Simulation summary

With DFT (r2SCAN), we obtain for trigonal RbK₅As₂ (112̄0) [P3m1] (8.7 Å film) a surface energy per unit area of 0.3 J m-2.

Calculations on orthorhombic KSnH (100) [Ama2] (7.0 Å film) with DFT (PBEsol) yield a surface energy per unit area of 0.3 J m-2.